First-principles data

Within PBE, HfV5CN5 (space group No. 156) (-1.2% biaxial strain in the (0001) plane) is found to have an average volume per atom of 9.3 Å³ per atom. AgHgPS3 (space group Cc) was studied in r2SCAN, where its m_e* equals 0.54 m0. BaNbO2S (space group No. 123) was studied in LDA, where its average volume per atom equals 16.3 Å³ per atom. Within PBE, orthorhombic calcium hafnium oxide (+1% biaxial strain in the (100) plane) is found to have a calculated minimum direct band gap of 4.739 eV.